Relaxed structures from a DFT study of Ge on Si's site near the interface of HfO2/SiO2 on Si(001)

They can include metastable forms and reference structures, such as a clean host or a free molecule. Learned potentials proposed many of the starting structures, and made any amorphous part.

A periodic cell (GeH4Hf33O130Si121, charge -2), relaxed in r2SCAN:
289
Lattice="10.8885 0 0 0 10.8885 0 1.0762 -0.3654 37.9438" pbc="T T T"
O 2.898 2.728 0.182
O 8.358 8.114 0.223
Si 9.503 9.269 0.238
Si 4.074 3.859 0.277
Si 2.045 7.043 0.348
Si 1.633 1.73 0.427
Si 4.151 9.385 0.404
Si 7.238 6.97 0.491
Si 7.553 1.798 0.552
Si 9.232 3.58 0.597
Si 0.291 8.152 1.52
Si 2.879 0.05 1.607
Si 5.726 2.79 1.643
Si 8.538 0.025 1.699
Si 3.074 5.47 1.708
Si 5.68 8.201 1.739
Si 8.357 5.385 1.789
Si 0.146 2.77 1.859
Si 4.327 1.38 2.963
Si 9.839 6.799 2.98
Si 1.58 9.528 2.985
Si 7.089 9.58 3.034
Si 1.614 4.164 3.063
Si 4.389 6.807 3.119
Si 9.831 1.295 3.189
Si 6.978 4.106 3.152
Si 5.686 0.033 4.372
Si 2.985 2.742 4.363
Si 8.401 2.71 4.434
Si 0.269 5.497 4.429
Si 2.964 8.193 4.377
Si 8.46 8.171 4.354
Si 5.698 5.474 4.523
Si 0.313 10.839 4.481
Si 1.664 1.375 5.775
Si 7.036 1.367 5.775
Si 4.307 4.085 5.791
Si 9.791 4.096 5.763
Si 1.624 6.849 5.773
Si 7.116 6.841 5.791
Si 4.343 9.547 5.75
Si 9.793 9.5 5.784
Si 3.012 0.023 7.148
Si 8.423 0.002 7.102
Si 0.274 2.733 7.12
Si 5.694 2.737 7.13
Si 2.969 5.477 7.125
Si 5.723 8.198 7.125
Si 8.453 5.455 7.151
Si 0.266 8.163 7.154
Si 4.373 1.386 8.515
Si 9.78 1.364 8.465
Si 1.621 4.12 8.482
Si 7.063 4.086 8.488
Si 4.358 6.814 8.48
Si 9.806 6.81 8.527
Si 1.635 9.531 8.488
Si 7.09 9.553 8.493
Si 11.124 -0.017 9.817
Si 8.413 2.711 9.844
Si 3.015 2.793 9.829
Si 3.019 8.185 9.847
Si 5.76 0.035 9.857
Si 11.158 5.445 9.879
Si 5.716 5.453 9.85
Si 8.434 8.184 9.865
Si 1.623 1.387 11.064
Si 9.746 4.085 11.196
Si 1.653 6.821 11.206
Si 7.061 6.822 11.211
Si 4.426 9.543 11.186
Si 7.093 1.366 11.282
Si 4.385 4.113 11.261
Si 9.777 9.539 11.256
Si 3.04 0.098 12.384
Si 11.122 2.653 12.435
Si 3.036 5.521 12.596
Si 8.402 5.467 12.575
Si 5.76 8.191 12.618
Si 11.182 8.174 12.568
Si 8.403 -0.036 12.686
Si 5.748 2.746 12.652
Si 1.61 4.032 13.696
Si 1.743 9.617 13.721
Si 4.354 1.321 13.917
Si 9.837 1.328 13.937
Si 9.815 6.807 13.925
Si 7.063 4.146 14.038
Si 4.331 6.934 14.027
Si 7.097 9.476 14.149
Si 0.623 0.178 15.148
Si 2.701 2.517 15.073
Si 11.028 5.173 15.063
Si 8.77 2.981 15.194
Si 3.381 8.806 15.183
Si 5.195 10.418 15.214
Si 5.892 5.792 15.343
Si 8.338 7.832 15.47
O 1.635 1.384 15.577
O 9.929 4.068 15.631
O 7.135 6.772 15.747
H 0.983 5.798 16.102
O 3.129 3.32 16.403
O 8.168 2.257 16.515
O 11.275 10.22 16.525
H 5.453 -0.041 16.616
O 5.095 5.513 16.721
O 2.635 8.723 16.654
O 9.042 8.063 16.931
Si 1.392 9.368 17.509
O 10.18 5.835 17.813
O 6.598 3.823 17.852
Si 7.867 2.841 18.015
Si 2.676 3.382 17.971
O 1.147 3.959 18.071
Si 9.974 7.409 18.122
O 0.517 8.156 18.096
Si 5.359 4.827 18.185
O 9.293 3.474 18.486
O 2.719 1.894 18.562
O 3.893 4.237 18.617
Si 10.581 4.479 18.636
O 1.99 10.285 18.677
O 7.343 1.672 18.952
O 5.886 5.836 19.303
Si 2.059 0.786 19.536
O 9.331 7.527 19.587
O 11.419 1.274 19.833
O 6.582 10.337 20.08
O 10.733 4.799 20.188
Si 7.426 0.826 20.331
O 9.02 0.492 20.45
O 2.882 0.618 20.884
Si 10.372 1.094 21.044
Ge 6.085 5.556 21.091
Si 9.275 7.793 21.185
O 5.116 4.028 21.356
O 7.848 4.896 21.393
O 7.666 7.839 21.516
O 6.895 1.611 21.622
O 10.118 9.031 21.636
Hf 6.16 9.23 21.617
O 3.235 5.826 21.674
O 10.08 2.474 21.901
Hf 9.751 4.495 21.852
O 1.612 7.853 22.022
O 4.29 8.298 21.985
O 2.717 3.183 22.211
Si 3.799 4.372 22.191
O 11.026 0.302 22.294
O 9.639 6.599 22.277
Si 3.06 7.289 22.345
O 4.948 10.634 22.68
Hf 3.182 1.03 22.813
O 7.434 10.095 22.795
Hf 11.5 9.248 23.082
O 11.307 4.793 23.171
Hf 7.562 6.447 23.191
O 2.469 9.992 23.358
Hf 6.616 0.855 23.481
O 4.802 2.075 23.71
O 1.574 1.8 23.803
Hf 10.439 1.541 23.949
O 3.784 4.654 23.853
O 6.436 4.913 23.901
O 8.429 2.005 24.015
O 8.862 4.788 23.967
O 3.284 7.259 24.044
O 5.897 7.539 23.967
Hf 1.839 3.806 24.208
Hf 4.323 9.25 24.165
O 11.424 7.845 24.611
Hf 10.391 6.051 24.655
O 8.625 7.363 24.717
O 10.622 10.61 24.738
Hf 7.502 3.562 25.04
Hf 5.027 5.947 24.974
O 5.973 10.13 25.021
O 3.584 0.364 25.133
O 10.962 3.068 25.294
O 1.317 5.498 25.478
O 6.59 1.642 25.56
Hf 4.521 2.211 25.714
O 2.687 3.024 25.962
O 5.563 4.009 26.031
Hf 2.092 7.324 25.986
O 3.633 8.772 26.065
O 6.622 6.296 26.372
O 3.713 6.043 26.506
O 8.551 9.749 26.454
O 9.741 6.018 26.57
Hf 6.767 -0.242 26.742
Hf 8.239 7.572 26.7
Hf 10.457 10.41 26.769
O 1.387 0.777 26.928
O 1.212 9.122 26.876
Hf 2.976 10.497 26.914
O 7.963 3.756 26.951
O 9.862 1.442 27.053
Hf 0.892 2.719 27.149
O 4.67 0.881 27.397
O 6.486 8.819 27.601
Hf 6.445 4.902 27.895
O 9.92 7.959 27.995
O 1.862 6.893 28.073
O 7.222 1.118 28.233
O 10.342 3.911 28.221
O 2.172 3.813 28.348
Hf 8.824 2.486 28.381
O 4.834 3.671 28.541
Hf 3.32 5.491 28.471
O 7.985 6.146 28.553
Hf 9.911 5.873 28.678
O 5.164 6.395 28.869
O 2.716 9.686 28.89
O 10.56 10.336 28.893
Hf 11.662 8.518 28.958
Hf 5.544 1.856 29.199
O 0.89 1.873 29.412
O 7.242 3.452 29.432
Hf 5.747 8.318 29.391
O 5.353 10.454 29.7
O 3.68 1.477 29.939
O 10.984 6.951 30.12
Hf 2.344 2.978 30.194
O 9.226 1.861 30.3
O 2.863 5.141 30.396
O 7.352 8.193 30.405
Hf 3.543 10.329 30.528
Hf 10.857 0.488 30.585
O 9.493 4.617 30.795
O 4.373 8.445 30.923
O 0.897 9.354 30.894
O 5.828 2.454 31.271
Hf 7.891 3.224 31.381
O 1.911 0.828 31.657
O 1.048 3.677 31.677
Si 10.558 4.475 31.979
Si 7.681 8.41 31.963
O 3.496 3.39 32.08
O 7.053 4.912 32.111
Hf 11.128 7.849 32.102
O 9.86 0.082 32.308
O 2.361 7.21 32.285
O 9.139 7.856 32.258
O 7.427 9.958 32.346
Hf 2.484 5.181 32.44
Si 4.807 2.587 32.527
O 11.208 5.801 32.628
O 7.801 1.721 32.691
O 3.208 9.828 32.75
O 6.482 7.588 32.798
Si 8.39 0.249 32.937
Hf 4.039 7.943 32.944
Si 2.723 0.46 33.023
O 4.222 1.134 32.971
O 4.711 5.935 32.978
O 9.791 3.566 33.126
Si 6.358 5.933 33.11
O 5.426 3.31 33.866
O 11.203 8.69 33.929
O 1.915 0.76 34.365
O 2.412 5.186 34.431
O 7.181 5.828 34.532
O 8.256 0.055 34.573
Si 9.992 3.43 34.761
O 3.408 7.615 34.841
O 11.511 2.874 35.144
O 8.804 2.504 35.325
O 9.637 4.901 35.334
O 9.26 7.457 35.277
O 3.486 2.535 35.392
Si 5.112 2.793 35.38
Si 2.439 6.445 35.43
Si 10.765 8.121 35.35
Si 1.959 1.944 35.47
Si 8.484 6.05 35.478
Si 7.814 1.237 35.57
O 6.202 1.573 35.564
O 11.825 6.974 35.78
O 5.45 3.809 36.626
O 10.814 9.223 36.595
O 1.88 1.253 36.947
O 2.886 5.877 36.907
O 7.866 5.997 36.994
O 8.155 0.761 37.08
H 5.879 9.592 37.142
H 10.819 3.663 37.233
O 4.149 7.88 37.883

A periodic cell (GeH4Hf33O130Si121, charge -2), relaxed in r2SCAN:
289
Lattice="10.8885 0 0 0 10.8885 0 1.0762 -0.3654 37.9438" pbc="T T T"
O 2.872 2.728 0.174
O 8.333 8.115 0.204
Si 9.485 9.263 0.229
Si 4.056 3.851 0.276
Si 2.027 7.045 0.347
Si 1.61 1.728 0.429
Si 4.127 9.389 0.417
Si 7.217 6.969 0.482
Si 7.534 1.793 0.551
Si 9.209 3.58 0.601
Si 0.269 8.15 1.523
Si 2.853 0.052 1.622
Si 5.704 2.784 1.647
Si 8.519 0.022 1.7
Si 3.055 5.469 1.708
Si 5.659 8.199 1.743
Si 8.332 5.388 1.791
Si 0.124 2.77 1.863
Si 4.302 1.385 2.979
Si 9.811 6.803 2.99
Si 1.551 9.531 2.998
Si 7.065 9.582 3.042
Si 1.59 4.169 3.071
Si 4.364 6.81 3.127
Si 9.805 1.299 3.197
Si 6.952 4.109 3.158
Si 5.663 0.038 4.388
Si 8.375 2.716 4.448
Si 2.96 2.751 4.382
Si 0.243 5.504 4.442
Si 2.939 8.198 4.392
Si 8.435 8.178 4.37
Si 0.285 -0.043 4.497
Si 5.673 5.477 4.536
Si 1.637 1.385 5.796
Si 7.008 1.376 5.796
Si 4.282 4.095 5.814
Si 9.763 4.106 5.783
Si 7.088 6.849 5.809
Si 1.595 6.859 5.794
Si 9.764 9.51 5.805
Si 4.315 9.556 5.771
Si 8.395 0.013 7.128
Si 0.247 2.747 7.144
Si 2.941 5.489 7.149
Si 5.696 8.208 7.149
Si 2.985 0.035 7.174
Si 5.668 2.747 7.159
Si 8.425 5.468 7.177
Si 0.237 8.177 7.181
Si 9.751 1.38 8.493
Si 1.593 4.135 8.513
Si 7.035 4.102 8.521
Si 4.328 6.828 8.508
Si 1.604 9.549 8.521
Si 7.059 9.568 8.522
Si 4.342 1.4 8.55
Si 9.775 6.828 8.56
Si 5.731 0.05 9.895
Si 11.095 0.008 9.855
Si 8.39 2.729 9.88
Si 2.982 2.809 9.87
Si 5.68 5.467 9.886
Si 11.133 5.466 9.913
Si 2.992 8.204 9.88
Si 8.4 8.204 9.904
Si 1.587 1.411 11.12
Si 9.726 4.103 11.234
Si 1.63 6.843 11.245
Si 7.02 6.84 11.248
Si 4.391 9.564 11.229
Si 7.063 1.388 11.32
Si 4.349 4.129 11.309
Si 9.742 9.57 11.294
Si 3.012 0.124 12.438
Si 11.098 2.688 12.506
Si 8.365 5.478 12.598
Si 11.16 8.211 12.597
Si 8.375 0.002 12.737
Si 5.716 2.76 12.7
Si 3.003 5.542 12.653
Si 5.713 8.204 12.665
Si 1.589 4.061 13.787
Si 1.704 9.658 13.777
Si 9.781 6.835 13.92
Si 4.315 1.348 13.984
Si 9.795 1.38 14.011
Si 7.03 4.17 14.076
Si 4.297 6.943 14.097
Si 7.044 9.509 14.178
Si 10.972 5.221 15.105
Si 0.598 0.243 15.204
Si 2.699 2.567 15.188
Si 8.713 3.028 15.284
Si 3.309 8.803 15.254
Si 5.137 10.423 15.276
Si 5.877 5.8 15.412
Si 8.31 7.869 15.45
O 1.621 1.43 15.673
O 9.87 4.132 15.695
O 7.13 6.798 15.738
H 0.885 5.883 16.154
O 3.187 3.361 16.503
O 8.102 2.324 16.614
O 11.212 10.269 16.564
H 5.423 -0.035 16.673
O 2.505 8.686 16.701
O 5.145 5.51 16.794
O 9.037 8.109 16.897
Si 1.324 9.436 17.564
O 6.826 4.154 17.971
O 10.162 5.931 17.964
Si 7.889 2.935 18.132
Si 2.777 3.57 18.075
O 1.217 4.107 18.113
Si 9.872 7.508 18.172
O 11.271 8.328 18.278
Si 5.484 5.186 18.419
O 9.405 3.453 18.519
O 2.05 10.422 18.608
O 2.797 2.094 18.739
O 3.945 4.499 18.709
Si 10.628 4.533 18.692
O 5.645 6.82 18.946
O 7.324 1.715 19.056
Si 2.093 0.883 19.54
O 8.986 7.675 19.533
O 11.433 1.297 19.823
O 6.651 9.985 19.813
Si 7.453 0.48 20.169
O 9.093 0.282 20.271
O 10.786 4.799 20.259
Hf 5.978 8.091 20.456
Ge 6.282 4.676 20.642
O 2.851 0.604 20.914
Si 10.354 0.99 20.975
Si 9.106 7.885 21.15
O 7.889 4.139 21.177
O 6.352 6.318 21.471
O 7.054 1.015 21.637
O 3.399 5.702 21.63
O 10.262 8.835 21.577
O 5.196 3.725 21.696
O 4.365 8.191 21.73
O 7.646 8.352 21.737
Hf 9.715 4.388 21.826
O 10.063 2.349 21.88
O 1.708 7.767 21.929
O 9.261 6.479 22.003
Si 3.144 7.183 22.231
O 10.973 0.184 22.25
O 2.688 3.143 22.277
Si 3.835 4.274 22.292
O 4.914 10.663 22.693
Hf 3.18 0.973 22.828
Hf 0.704 9.155 23.015
O 11.268 4.793 23.177
Hf 7.485 6.561 23.21
O 2.532 9.916 23.345
Hf 6.425 0.871 23.491
O 4.841 2.117 23.742
O 1.523 1.716 23.807
Hf 10.398 1.463 23.892
O 3.73 4.611 23.926
O 8.823 4.814 23.928
O 6.423 4.952 23.85
O 3.366 7.209 23.913
O 8.365 1.975 23.993
O 5.882 7.548 24.05
Hf 4.501 9.17 23.985
Hf 1.774 3.747 24.198
O 11.456 7.761 24.529
Hf 10.374 5.992 24.694
O 8.681 7.395 24.725
O 10.575 10.535 24.699
O 6.262 10.102 24.766
Hf 7.484 3.563 24.986
Hf 5.014 5.908 24.973
O 3.674 0.394 25.119
O 10.915 3.023 25.27
O 1.312 5.465 25.492
O 6.542 1.623 25.586
Hf 4.501 2.222 25.791
Hf 2.13 7.3 25.916
O 3.68 8.761 25.902
O 2.645 2.989 25.96
O 5.569 4.021 25.988
O 6.644 6.269 26.363
O 3.714 6.029 26.487
O 8.553 9.716 26.507
O 9.707 5.955 26.58
Hf 6.777 -0.252 26.675
Hf 8.25 7.541 26.703
Hf 10.481 10.371 26.731
O 1.236 9.065 26.807
Hf 2.995 10.432 26.826
O 1.4 0.722 26.871
O 7.951 3.709 26.909
O 9.873 1.391 27.043
Hf 0.876 2.665 27.132
O 4.674 0.813 27.393
O 6.386 8.833 27.53
Hf 6.45 4.862 27.877
O 1.888 6.874 28.025
O 9.94 7.901 27.979
O 7.231 1.046 28.201
O 10.328 3.865 28.206
Hf 8.812 2.445 28.345
O 2.154 3.786 28.334
Hf 3.306 5.459 28.447
O 4.842 3.581 28.451
O 7.981 6.106 28.562
Hf 9.905 5.824 28.694
O 5.161 6.352 28.842
O 2.758 9.636 28.814
Hf 11.691 8.471 28.92
O 10.591 10.284 28.86
Hf 5.548 1.777 29.196
Hf 5.708 8.307 29.347
O 0.899 1.83 29.376
O 7.237 3.402 29.405
O 5.341 10.448 29.723
O 3.668 1.449 29.919
O 11.019 6.916 30.096
Hf 2.338 2.95 30.178
O 9.234 1.828 30.264
O 7.328 8.206 30.342
O 2.881 5.109 30.373
Hf 10.858 0.453 30.548
Hf 3.5 10.299 30.495
O 9.498 4.601 30.769
O 4.348 8.416 30.882
O 0.96 9.325 30.852
O 5.825 2.428 31.256
Hf 7.892 3.193 31.357
O 1.902 0.81 31.639
O 1.045 3.664 31.652
Si 7.682 8.39 31.902
Si 10.557 4.463 31.963
O 3.493 3.364 32.063
O 7.056 4.878 32.088
Hf 11.143 7.835 32.077
O 9.148 7.839 32.167
O 9.864 0.037 32.271
O 2.366 7.184 32.264
O 7.432 9.929 32.325
Hf 2.49 5.158 32.427
Si 4.805 2.564 32.516
O 11.208 5.789 32.609
O 7.817 1.688 32.654
O 6.493 7.557 32.737
O 3.202 9.807 32.722
Si 8.399 0.216 32.916
Hf 4.043 7.924 32.918
Si 2.72 0.44 33.007
O 4.217 1.112 32.959
O 4.716 5.916 32.95
O 9.788 3.555 33.106
Si 6.364 5.909 33.08
O 5.421 3.29 33.853
O 11.185 8.675 33.9
O 1.911 0.741 34.349
O 2.42 5.175 34.414
O 7.18 5.818 34.505
O 8.261 0.04 34.553
Si 9.988 3.417 34.746
O 3.413 7.602 34.81
O 11.508 2.859 35.123
O 9.255 7.442 35.249
O 8.797 2.488 35.295
O 9.628 4.886 35.316
Si 10.757 8.11 35.331
O 3.482 2.512 35.376
Si 5.108 2.772 35.371
Si 2.442 6.437 35.414
O 6.201 1.553 35.542
Si 1.953 1.924 35.46
Si 8.476 6.039 35.465
Si 7.814 1.219 35.555
O 11.824 6.965 35.743
O 5.442 3.786 36.619
O 10.805 9.206 36.579
O 1.868 1.241 36.939
O 2.881 5.884 36.895
O 7.856 5.994 36.977
O 8.155 0.758 37.068
H 10.791 3.654 37.231
H 5.856 9.603 37.157
O 4.125 7.888 37.883

A periodic cell (GeH4Hf33O130Si121, charge -1, net moment 1 μB), relaxed in r2SCAN:
289
Lattice="10.8885 0 0 0 10.8885 0 1.0762 -0.3654 37.9438" pbc="T T T"
O 2.888 2.738 0.156
O 8.351 8.121 0.206
Si 9.496 9.277 0.244
Si 4.066 3.867 0.272
Si 1.625 1.74 0.418
Si 2.039 7.054 0.356
Si 4.142 9.393 0.4
Si 7.234 6.977 0.491
Si 7.547 1.807 0.553
Si 9.224 3.59 0.592
Si 0.284 8.163 1.524
Si 2.871 0.061 1.601
Si 5.717 2.8 1.639
Si 8.53 0.035 1.7
Si 3.07 5.479 1.708
Si 5.673 8.211 1.734
Si 8.352 5.395 1.787
Si 0.141 2.781 1.851
Si 4.318 1.392 2.959
Si 9.831 6.809 2.981
Si 1.574 9.542 2.985
Si 7.08 9.59 3.033
Si 6.971 4.117 3.149
Si 1.607 4.175 3.061
Si 4.385 6.818 3.117
Si 9.826 1.308 3.186
Si 5.679 0.046 4.37
Si 8.395 2.723 4.431
Si 2.978 2.755 4.362
Si 0.263 5.51 4.428
Si 2.959 8.206 4.375
Si 8.453 8.184 4.353
Si 0.307 -0.035 4.481
Si 5.694 5.486 4.523
Si 4.336 9.562 5.749
Si 1.658 1.39 5.776
Si 7.029 1.381 5.773
Si 4.301 4.098 5.79
Si 9.784 4.111 5.762
Si 1.618 6.864 5.772
Si 7.11 6.856 5.791
Si 9.786 9.515 5.783
Si 3.007 0.039 7.148
Si 8.416 0.018 7.101
Si 0.268 2.75 7.119
Si 5.689 2.752 7.13
Si 2.962 5.492 7.123
Si 5.717 8.214 7.124
Si 8.448 5.472 7.151
Si 0.26 8.18 7.153
Si 4.368 1.403 8.516
Si 9.773 1.382 8.462
Si 1.614 4.138 8.483
Si 7.058 4.103 8.488
Si 4.352 6.829 8.476
Si 9.8 6.829 8.528
Si 1.628 9.549 8.487
Si 7.083 9.571 8.493
Si 11.118 0.004 9.815
Si 8.41 2.73 9.843
Si 3.01 2.811 9.829
Si 5.709 5.471 9.848
Si 3.014 8.202 9.843
Si 5.755 0.054 9.861
Si 11.153 5.465 9.882
Si 8.428 8.204 9.866
Si 1.616 1.407 11.066
Si 9.742 4.103 11.198
Si 1.651 6.843 11.206
Si 7.052 6.842 11.209
Si 4.418 9.559 11.186
Si 7.09 1.389 11.283
Si 4.379 4.132 11.261
Si 9.77 9.565 11.254
Si 3.033 0.115 12.383
Si 11.122 2.677 12.441
Si 3.033 5.541 12.598
Si 8.39 5.486 12.57
Si 5.753 8.21 12.62
Si 11.18 8.205 12.561
Si 8.4 -0.008 12.689
Si 5.742 2.766 12.654
Si 1.612 4.055 13.708
Si 1.733 9.645 13.73
Si 4.35 1.334 13.913
Si 9.835 1.358 13.945
Si 9.811 6.833 13.902
Si 7.052 4.17 14.043
Si 4.322 6.954 14.033
Si 7.087 9.505 14.145
Si 2.711 2.536 15.075
Si 11.021 5.209 15.051
Si 0.625 0.216 15.159
Si 8.77 3.019 15.194
Si 3.363 8.818 15.19
Si 5.181 10.432 15.221
Si 5.895 5.83 15.35
Si 8.342 7.863 15.441
O 1.638 1.419 15.604
O 9.917 4.117 15.641
O 7.145 6.803 15.745
H 0.952 5.847 16.103
O 3.185 3.327 16.408
O 8.177 2.306 16.532
O 11.275 10.258 16.542
H 5.442 -0.021 16.622
O 2.6 8.706 16.659
O 5.134 5.591 16.771
O 9.056 8.086 16.904
Si 1.386 9.394 17.514
O 6.688 3.924 17.905
O 10.211 5.888 17.885
Si 7.936 2.901 18.029
Si 2.727 3.403 17.967
O 1.214 4.016 18.07
Si 9.952 7.463 18.124
Si 5.399 4.867 18.199
O 11.368 8.236 18.171
O 9.387 3.488 18.475
O 2.744 1.928 18.591
O 3.956 4.236 18.633
Si 10.649 4.513 18.646
O 2.033 10.307 18.668
O 7.387 1.755 18.984
O 5.882 5.826 19.415
Si 2.087 0.797 19.532
O 9.207 7.604 19.555
O 11.442 1.265 19.845
O 6.6 10.38 20.018
O 10.825 4.785 20.215
Si 7.449 0.858 20.322
O 9.034 0.491 20.467
O 2.901 0.615 20.89
O 7.95 4.422 21.027
Ge 6.369 5.165 21.004
Si 10.4 1.067 21.05
Si 9.108 7.763 21.154
O 5.144 3.959 21.432
O 7.472 7.747 21.513
Hf 6.101 9.301 21.548
O 6.887 1.58 21.639
O 3.305 5.82 21.658
Hf 9.812 4.452 21.833
O 9.967 8.918 21.776
O 10.145 2.435 21.942
O 1.611 7.825 22.006
O 4.322 8.255 21.96
O 2.72 3.179 22.213
Si 3.798 4.368 22.208
O 9.412 6.486 22.154
O 11.024 0.228 22.286
Si 3.068 7.278 22.331
O 4.929 10.626 22.68
Hf 3.173 1.004 22.818
O 7.403 10.05 22.768
Hf 11.478 9.195 23.088
O 11.315 4.815 23.191
Hf 7.58 6.603 23.387
O 2.465 9.953 23.357
Hf 6.619 0.826 23.497
O 4.808 2.051 23.716
O 1.561 1.776 23.795
O 6.444 4.979 23.805
O 3.777 4.643 23.859
Hf 10.437 1.502 23.96
O 8.426 2.004 24.007
O 8.842 4.831 23.987
O 3.292 7.243 24.032
O 5.88 7.563 24.012
Hf 1.836 3.775 24.216
Hf 4.319 9.244 24.178
O 11.436 7.775 24.613
O 10.616 10.565 24.738
Hf 10.412 5.983 24.757
O 8.707 7.422 24.794
Hf 7.483 3.566 25.013
Hf 5.006 5.92 24.977
O 5.983 10.125 25.018
O 3.583 0.34 25.13
O 10.958 3.063 25.284
O 1.344 5.452 25.529
O 6.596 1.628 25.567
Hf 4.528 2.179 25.724
O 5.565 4.009 25.945
O 2.693 2.996 25.955
Hf 2.104 7.307 26.004
O 3.636 8.756 26.071
O 6.671 6.261 26.323
O 3.732 6.032 26.511
O 8.551 9.743 26.504
O 9.755 5.989 26.638
Hf 8.251 7.58 26.802
Hf 10.461 10.407 26.784
Hf 6.749 10.627 26.765
O 1.388 0.763 26.914
O 7.961 3.736 26.918
O 1.203 9.095 26.879
Hf 2.967 10.476 26.926
O 9.869 1.439 27.039
Hf 0.894 2.707 27.163
O 4.682 0.835 27.388
O 6.49 8.777 27.601
Hf 6.461 4.888 27.877
O 1.894 6.889 28.083
O 9.908 7.932 28.057
O 7.227 1.104 28.233
O 10.342 3.893 28.231
Hf 8.824 2.471 28.379
O 2.185 3.788 28.352
O 4.86 3.632 28.457
Hf 3.326 5.466 28.486
O 7.97 6.147 28.561
Hf 9.903 5.837 28.756
O 5.179 6.361 28.857
O 2.709 9.686 28.895
O 10.565 10.322 28.89
Hf 11.67 8.5 28.979
Hf 5.553 1.85 29.2
O 0.888 1.856 29.393
O 7.253 3.457 29.415
Hf 5.742 8.29 29.406
O 5.364 10.434 29.688
O 3.688 1.471 29.92
O 11.023 6.92 30.134
Hf 2.333 2.952 30.209
O 9.231 1.865 30.291
O 2.894 5.105 30.398
O 7.351 8.174 30.406
Hf 3.56 10.324 30.53
Hf 10.857 0.475 30.59
O 9.497 4.641 30.773
O 4.366 8.428 30.911
O 0.88 9.345 30.899
O 5.818 2.476 31.251
Hf 7.888 3.224 31.387
O 1.913 0.831 31.638
O 1.034 3.679 31.665
Si 10.549 4.483 31.976
Si 7.682 8.394 31.966
O 3.475 3.363 32.094
O 7.053 4.912 32.1
Hf 11.133 7.844 32.132
O 9.142 7.837 32.246
O 9.852 0.086 32.301
O 2.364 7.194 32.28
O 7.43 9.944 32.338
Si 4.805 2.578 32.524
Hf 2.483 5.168 32.457
O 11.205 5.795 32.642
O 7.778 1.705 32.66
O 3.195 9.818 32.726
O 6.476 7.58 32.794
Si 8.38 0.242 32.935
O 4.235 1.105 32.93
Si 2.725 0.454 33.012
O 4.707 5.924 32.972
Hf 4.036 7.932 32.956
O 9.758 3.567 33.096
Si 6.356 5.923 33.112
O 5.428 3.298 33.855
O 11.196 8.699 33.934
O 1.917 0.759 34.347
O 2.414 5.185 34.434
O 7.177 5.821 34.528
O 8.243 0.057 34.565
Si 9.977 3.427 34.743
O 3.399 7.611 34.833
O 11.499 2.868 35.102
O 8.783 2.504 35.293
O 9.633 4.901 35.306
O 9.253 7.458 35.263
O 3.479 2.536 35.36
Si 5.106 2.792 35.379
Si 2.431 6.443 35.441
Si 10.755 8.126 35.36
Si 1.951 1.945 35.456
Si 8.481 6.05 35.478
Si 7.802 1.236 35.571
O 6.19 1.568 35.556
O 11.815 6.971 35.765
O 5.443 3.815 36.614
O 10.811 9.227 36.595
O 1.871 1.264 36.931
O 2.877 5.884 36.911
O 7.869 5.995 36.989
O 8.157 0.771 37.075
H 5.869 9.599 37.135
H 10.802 3.663 37.219
O 4.14 7.889 37.873
